Simulation summary

compound; symmetry; system; theory; calculated band gap [eV]
PtCu4; Immm; (001) surface, 19.5 Å film; DFT (PBEsol); 0.00